{"formula": "an O vacancy with added H near the interface of amorphous HfO2 on amorphous In2O3", "case": "2.0 Å into the amorphous HfO2 from interface 1", "xc": "r2SCAN", "remark": "one site in one model; a lower structure may be missing; the passivant doesn't stay bonded at the defect; not checked against measurements", "binding energy (positive if bound) relative to interstitial H 5.4 Å into the amorphous HfO2 (Fermi level at the VBM of amorphous In2O3) [eV]": 0.70, "binding energy (positive if bound) relative to interstitial H 5.4 Å into the amorphous HfO2 (Fermi level at the CBM of amorphous In2O3) [eV]": 0.70}
{"formula": "an O dangling bond (backed by three Hf) with added H near the interface of amorphous HfO2 on monolayer MoS2", "case": "2.0 Å into the amorphous HfO2 from interface 1", "xc": "HSE06+D3(BJ)", "remark": "one site in one model; the carrier is trapped on other atoms nearby; a lower structure may be missing; not checked against measurements", "binding energy (positive if bound) relative to interstitial H 5.4 Å into the amorphous HfO2 (Fermi level at the VBM of monolayer MoS2) [eV]": -0.20}